First-principles data

According to HSE06 + spin-orbit coupling, B for Si in plane 1 (site 2, with 2 Ti, 2 Ge and 2 Si as neighbours) at a contact of amorphous Ti0.33(Si,Ge)0.67 on Si0.5Ge0.5, sample 4 has a segregation energy with respect to a bulk site of -0.503 eV and an electron barrier height shift of 0.153 eV.

According to PET-MAD (a learned potential, unrelaxed), the S-doped a-Ti0.62Si0.38/Si contact (sample 1, dopant on Si site 7 in the film, coordination 7 Ti + 2 Si) has a segregation energy with respect to a bulk site of -1.01 eV.

According to PET-MAD (a learned potential, unrelaxed), wide sample 3 of an amorphous Ti0.50(Si,Ge)0.50 contact to Si0.5Ge0.5 with S inserted in a void within the film (site 2, next to 1 Ti, 4 Ge and 1 Si) has a segregation energy with respect to a bulk site of 0.386 eV.

At the r2SCAN (VASP, relaxed) level, a-Ti0.50Si0.50/Si interface model 25 with B_Si in plane 3 (site 1, 4 Si in the first shell) shows a segregation energy with respect to a bulk site of -0.713 eV, an electron barrier height shift of 0.532 eV and an excess volume introduced by the dopant of -11.1 Å³.

At the r2SCAN (VASP, relaxed) level, a-Ti0.33Si0.67/Si interface model 2 with As_Si in plane 2 (site 1, 4 Si in the first shell) shows a segregation energy with respect to a bulk site of -0.869 eV, an electron barrier height shift of -0.255 eV and an excess volume introduced by the dopant of 0.565 Å³.